First-principles data

1. a free-standing (001) film of 6 cation layers cut from polar orthorhombic (Pca21) ZrO2, polar axis c, 1×2 cell, with 2 × (OH⁻ added on the positive face and H⁺ added on the negative face), doped with 1 La for Zr and 1 interstitial H per 53 Å² cell, dopants in the outermost cation layer at the polarization's negative face: r²SCAN+rVV10 (remark: not checked against measurements) dopant solution energy (H2O and hexagonal La2O3 consumed, monoclinic ZrO2 formed) -2.098 eV per La